Calculated properties

Formula	Space group	Case	Functional	Remark	Result	measured
CH3NHCHCH on Co/Si-terminated CoSi(100)	-	-	rev-vdW-DF2	this method missed its lab check	formation energy referenced to gas-phase CH4, NH3 and H2 2.56 eV	-
ZrAl3	I4/mmm	(101) surface, outer planes as cut: Al/Al/Zr/Al at depths of 0.0/0.5/1.0/1.5 Å, axes: 4.0 × 4.0 × 17.3 Å	RPBE//rev-vdW-DF2	not checked against measurements	vacuum work function 4.0 eV	ZrAl3 (phase not stated): work function = 3.31 eV (1400 K, approximate)
amorphous In-Zn-O with In:Zn = 2:1	-	In atom (bonded to 5 O at 2.04 to 2.33 Å), pristine, quenched model 1	LAK on r2SCAN geometries	such values missed their lab check, which had only other elements; a learned potential made the glass	QCC C_Q for In-115 -165 MHz	-
one Fe atom on free-standing monolayer 1H-WS2 with O in place of one S of the upper face	-	-	r2SCAN+rVV10	this method missed its lab check	binding energy at the global-minimum site with respect to the free atom, positive if bound 1.67 eV; E_TS − E_free atom for penetration through the sheet 1.63 eV; energy relative to bulk Fe at its deepest site 3.22 eV; E_f of the penetration transition state (μ_Fe = bulk Fe) 6.51 eV; energy change from an adatom on the pristine sheet to the most stable site -0.02 eV; transition-state energy of through-layer migration, adatom on the pristine layer as reference 3.28 eV	-
SiH3Cl(ads) → SiH3(ads) + Cl(ads) on the Mo(111) surface	-	-	rev-vdW-DF2	not checked against measurements	reaction energy relative to isolated adsorbed species, without coadsorbate interactions -2.05 eV	-
hexagonal La2O3	P-3m1	Mn on La's site, net spin 2 μB at charge +2 and 3 μB at charge +1	DD-r2SCAN	one charge is never the lowest (negative U); such values missed their lab check	vertical emission energy for radiative electron capture at charge state +2 2.70 eV; vertical absorption energy for exciting an electron from the defect at charge +1 to the conduction band 5.73 eV	-
Li2PtGa	F-43m	averaged over orientations, single crystal with fully diffuse surfaces	r2SCAN + spin-orbit coupling + a Boltzmann size-effect model	not checked against measurements; its bulk resistivity comes from a calculation that missed its lab check	electrical resistivity at T = 295 K for a square cross-section interconnect line with 5 nm width 26.3 μΩ-cm; electrical resistivity at T = 295 K for a square cross-section interconnect line with 10 nm width 17.5 μΩ-cm; electrical resistivity at T = 295 K for a square cross-section interconnect line with 20 nm width 13.1 μΩ-cm; electrical resistivity at T = 295 K for a square cross-section interconnect line with 50 nm width 10.5 μΩ-cm	-
amorphous In-Zn oxide (In:Zn = 1:3)	-	O atom (bonded to 1 In and 3 Zn; 3.48 Å from the defect) at an O vacancy holding one H (charge -1; as H on metal; the missing O was bonded to 1 In and 3 Zn; nearest metals Zn at 1.5 Å, Zn at 1.7 Å, Zn at 1.8 Å, Zn at 2.6 Å and Zn at 2.9 Å)	HSE06 on r2SCAN geometries	such values missed their lab check; a learned potential made the glass; metals trap two of the electrons, and in HSE06 such forms are almost never as stable as charge +1; the sign means little, as η is near 1	electric quadrupole coupling constant C_Q of the O-17 nucleus 2.23 MHz	-
OH-terminated amorphous SiO2 (4.1 OH nm⁻²)	-	reaction O-H* + HfCl4 → O-HfCl3* + HCl at a full inhibitor layer of 2,2,6,6-tetramethyl-3,5-heptanedione (enol) (bound by Hthd + OH* → C11H19O2* + H2O; 1.4 per nm²), less one molecule per cell,, 1.45 nm² slab cell, gas phase at 10 Pa	transition-state theory on ωB97M-V//r2SCAN+rVV10	not checked against measurements; one patch of a glass that a learned potential made; the slab has a lower form; with estimated vibrations	base-10 logarithm of the per-site net rate in s⁻¹ at 150 °C, assuming no competing reactions 4.2; base-10 logarithm of the per-site net rate in s⁻¹ at 250 °C, assuming no competing reactions 4.1; base-10 logarithm of the per-site net rate in s⁻¹ at 350 °C, assuming no competing reactions 4.1	-
formation of WO(N(CH3)2)Cl3 and SiH3Cl from WOCl4 and SiH3N(CH3)2 by gas-phase ligand exchange	-	-	ωB97X-D3(BJ)	-	activation entropy at 298 K and 1 bar relative to the separated reactants on the singlet surface -209.9 J/(mol K); ΔZPE‡ (singlet, relative to separated reactants) 10.8 kJ/mol	-
an isolated pair of neutral Ca and Zn atoms	-	lowest electronic state found	scalar-relativistic r2SCAN	-	E(HOMO) at a distance of 1.8 Å -2.66 eV; E(HOMO) at a distance of 2 Å -3.38 eV; E(HOMO) at a distance of 2.2 Å -3.17 eV; E(HOMO) at a distance of 2.4 Å -2.96 eV; E(HOMO) at a distance of 2.6 Å -3.37 eV; E(HOMO) at a distance of 2.8 Å -3.45 eV	-
CH2NH2* dissociation to CHNH2* + H* on the HfN(100) surface exposing both Hf and N	-	-	harmonic transition-state theory on optB88-vdW//rev-vdW-DF2	the same calculation in rev-vdW-DF2 missed its lab check on barriers; the program warned about an electronic state	log10(k_f/s⁻¹) at 200 °C -1.2; log10(k_f/s⁻¹) at 300 °C 1.4; log10(k_f/s⁻¹) at 400 °C 3.3; log10(k_rev/s⁻¹) at 300 °C, per site at unit coverages 8.9	-
reaction InHCl(g) + e⁻ → InH(g) + Cl⁻(g)	-	-	r2SCAN-D4//ωB97X-D3(BJ)	not checked against measurements	thermochemical threshold at 0 K -0.64 eV	-
surface-hydroxylated (0001) α-Al2O3 (areal density of bridging OH = 15.3 nm⁻²)	-	F atom (in F5Mo; bonded to Mo; accepting an H bond from O; one of 4 alike) of the adsorbed product of the step O-H* + MoF6 → O-MoF5* + HF, adsorbate coverage of 0.73 per nm²	r2SCAN ΔSCF on r2SCAN+rVV10 geometries	its lab check passed, but had no case like this; the product may have lower forms; less sure, as electrons probably drifted into a level that the hole pulls down	F 1s XPS binding energy referred to the vacuum level of the surface before adsorption and calibrated to a single measured peak 689.87 eV	-
the reaction 3 Ir(acac)(CO)2(g) + 5 SiH4(g) → Ir3Si5(s) + 3 CH3C(O)CHCCH2(g) + 3/2 CO2(g) + 9/2 CO(g) + 10 H2(g) + 3/2 H2O(g)	-	acac: acetylacetonate	optB88-vdW//rev-vdW-DF2	this method missed its lab check, putting depositions too far uphill	electronic reaction energy ΔE_r 2.99 eV; Gibbs free energy of reaction at 200 °C and 1 bar partial pressure of each gas -5.83 eV; Gibbs free energy of reaction at 300 °C and 1 bar partial pressure of each gas -7.47 eV; Gibbs free energy of reaction at 400 °C and 1 bar partial pressure of each gas -9.14 eV	-
gas-phase bond fission of HfCl3Br yielding HfCl2Br + Cl	-	-	ωB97M-V//ωB97X-D3(BJ)	not checked against measurements	bond dissociation energy (BDE) at 0 K 5.22 eV	-
low-density amorphous InGaZnO4 (5.24 g/cm³)	-	O vacancy holding one H (charge 0; as H on metal; the missing O was bonded to 1 In, 1 Ga and 1 Zn; nearest metals Zn at 2.1 Å, Ga at 2.2 Å, In at 2.3 Å, Zn at 2.8 Å and In at 3.0 Å)	HSE06	not checked against measurements; a learned potential made the glass	energy relative to the average of the two neighboring charge states (positive if this form is never stable) 0.55 eV	-
zinc blende Ga0.75Sc0.25N with Gd on 8.33% of the cation sites	-	stress-free, one quasi-random Ga32Sc12Gd4N48 cell	r2SCAN+rVV10	-	CN_eff(Ga) 4.0; mean bond length at Ga sites 1.967 Å; CN_eff(Sc) 4.0; mean bond length at Sc sites 2.075 Å; CN_eff(Gd) 4.0; mean bond length at Gd sites 2.237 Å	-
intermetallic IrAl	Pm-3m	-	PBEsol on rescaled r2SCAN geometries	not checked against measurements	bulk ballistic G/A along [011] (T = 300 K) 0.321 ×10¹⁵ S/m²	-
wurtzite AlN with Sc on 16.7% of the cation sites	-	(0001) film at +2% biaxial strain, one quasi-random Al40Sc8N48 cell, uniform polarization reversal through the layered hexagonal structure	r2SCAN	-	spontaneous polarization P_s (half the switched charge along c) 112.4 μC/cm2	-
HfO2, tetragonal, S.G. P42/nmc, 6.25% of cation sites occupied by Ti	-	epitaxially strained to the (111) plane of the polar phase at -2% biaxial strain, in its own lowest-energy orientation, single Hf30Ti2O64 SQS	r2SCAN+rVV10	the tetragonal cell is distorted, and is tetragonal only on average	CN_eff(Ti) 4.8; mean bond length at Ti sites 1.944 Å; CN_eff(Hf) 6.3; mean bond length at Hf sites 2.118 Å; CN_eff(O) 3.1; mean bond length at O sites 2.109 Å	-
the reaction BH* → B* + H* on Rh(111)	-	-	RPBE//rev-vdW-DF2	-	intrinsic activation energy of the surface step, from the adsorbed reactant 0.60 eV	-
pair of neutral W and Pt atoms in vacuum	-	lowest state identified, atoms colliding head-on, vs. initial relative kinetic energy	scalar-relativistic LDA	not checked against measurements; lacks spin-orbit coupling, which matters here	minimum internuclear distance at a collision energy of 1 eV 1.730 Å; minimum internuclear distance at a collision energy of 3 eV 1.689 Å; minimum internuclear distance at a collision energy of 10 eV 1.588 Å; minimum internuclear distance at a collision energy of 30 eV 1.433 Å; minimum internuclear distance at a collision energy of 100 eV 1.212 Å	-
gas-phase dissociation Mo(CNMe) → Mo + CNMe	-	CNMe: methyl isocyanide	CCSD(T)//ωB97X-D3(BJ)	not checked against measurements; a ground state's spin is unsure	bond dissociation energy (BDE) at 0 K 0.60 eV	-
pseudomorphic Cu/Al(111)	-	1-monolayer film	r2SCAN+rVV10	-	work function, φ 4.69 eV; shortest bond from the contact layer to a substrate Al atom 2.51 Å; absolute value of the Hirshfeld-projected spin moment per atom, top layer 0.00 Bohr magnetons; surface-layer d-band centre with respect to the Fermi level -2.80 eV	-
pair of neutral B and Cr atoms in vacuum	-	ΔE = E_pair − ΣE_atom, lowest electronic state identified	scalar-relativistic LDA	not checked against measurements	interatomic potential at 0.1 Å 8760.0 eV; interatomic potential at 0.125 Å 6141.3 eV; interatomic potential at 0.15 Å 4517.1 eV; interatomic potential at 0.2 Å 2642.8 eV; interatomic potential at 0.25 Å 1645.1 eV; interatomic potential at 0.3 Å 1076.6 eV	-
4H-SiC(000-1), with one H on each top C atom	-	recoil ejection of CH from the surface, whole CH group kicked along the outward surface normal, 3 C–Si bonds to the surface, group's C atom 1.10 Å below the topmost atom, 0.98 nm² cell, 0 K	RPBE on r2SCAN geometries	not checked against measurements	energy cost of removing a neutral CH group with both fragment and surface held rigid 9.63 eV	-
amorphous 5:1:3 indium-gallium-zinc oxide	-	In atom (with a share of the trapped electrons; neighbours O at 2.10, 2.17, 2.18, 2.41 and 2.41 Å; nearest metal In at 3.04 Å; 2.58 Å from the defect) at an O vacancy holding one H (charge -1; as H on metal; the missing O was bonded to 3 In and 1 Zn; nearest metals In at 1.7 Å, Zn at 2.1 Å, In at 2.5 Å, In at 2.6 Å and In at 3.4 Å)	r2SCAN ΔSCF	not checked against measurements; a learned potential made the glass; it may ionize in a larger cell; metals trap two of the electrons, and in HSE06 such forms are almost never as stable as charge +1; without the cell's charged background, about 0.2 eV higher per unit of positive charge	In 3d core-level binding energy shift relative to the In average in the defect-free film -0.66 eV	-
wurtzite GaN	P63mc	Si on Ga's site next to a vacancy of Ga, charge +1, spin 3/2, about C1 symmetry, nucleus: Si with 4 N at 1.71 to 1.81 Å, part of the defect, 5.15 Å from the atom with the most spin	DD-PBE0 on HSE06 geometries	a state with opposed spins is lower; the ground state is unsure; the isotropic part lacks core polarization	isotropic part of the ²⁹Si hyperfine tensor 1.38 MHz; A_dip(²⁹Si) (A∥ = A_iso + 2A_dip) -0.11 MHz	-
a 4-atom Rh cluster on monolayer 1T-SnS2	-	lowest form found, unreacted with the surface	r2SCAN+rVV10	this method missed its lab check; rests on an intact structure that is metastable against reacting with the surface; the flat form isn't level	binding energy per atom relative to isolated adatoms (positive = bound) -0.47 eV; reaction energy for cluster(N) → cluster(N−1) + isolated adatom, all adsorbed -0.36 eV; energy per atom above the bulk-metal reference 1.61 eV; binding energy per atom relative to free atoms (positive = bound) 4.17 eV; E_2 + E_2 − E_N (adsorbed clusters, N the total number of atoms) 0.34 eV	-
amorphous Si3N4 with 4.3 NH2 and 4.3 NH per nm², carrying the product of N-H* + Mo(NtBu)2(NMe2)2 → N-Mo(NtBu)2(NMe2)* + HNMe2	-	reaction Mo(NtBu)2(NMe2)* + H2 → MoH(NtBu)(NHtBu)(NMe2)*, surface cell area 2.33 nm²	rev-vdW-DF2//r2SCAN+rVV10	not checked against measurements; its edge-sharing tetrahedra may be unusually reactive; one patch of a glass that a learned potential made; the slab has a lower form	activation energy E_a referenced to the adsorbed state 1.29 eV; apparent barrier (transition state vs. separated reactants) 1.19 eV; E(adsorbed products) − E(separated reactants) 0.32 eV	-
W(110) (clean surface)	-	MoOCl4 adsorbed on a full inhibitor layer of 3-hexyne (bound by hexyne → C6H9* + ½ H2; 3.4 per nm²), less one molecule per cell,, 1.48 nm² slab cell, gas phase at 10 Pa	transition-state theory on r2SCAN+rVV10	not checked against measurements; with estimated vibrations	log10 of the equilibrium fractional coverage by the intact molecule at 400 °C, ignoring reactions 0.0	-